Computed values

- WMo2Si6 in C222, (001)-oriented surface, 13.2 Å film: r²SCAN+rVV10+SOC E_vac − EF 4.22 eV
- beta-mercury sulfide in F-43m: AM05 (remark: doubtful) speed of sound (longitudinal, polycrystalline) 3.219 km s⁻¹, S-wave velocity of the polycrystalline material 1.372 km s⁻¹, elastic-constant Debye temperature TD 155.3 K; vs measured: HgS (cinnabar, P3121): longitudinal speed of sound 2.4 km/s, transverse speed of sound 1.27 km/s; HgS (phase not stated): Debye temperature 152 K (calorimetric, extrapolated to 0 K)
- aktashite (Cu6Hg3As4S12): BLYP (remark: doubtful: it includes the strain energy of another functional's geometry) formation energy from the elements -0.23 eV per atom
- 2H-SiC in P63mc, (10-10) surface, 16.0 Å film, hydrogen-capped: MACE-MPA-0+D3(BJ) (machine-learned potential) surface formation energy with respect to the bulk and H2 molecules -0.072 J m-2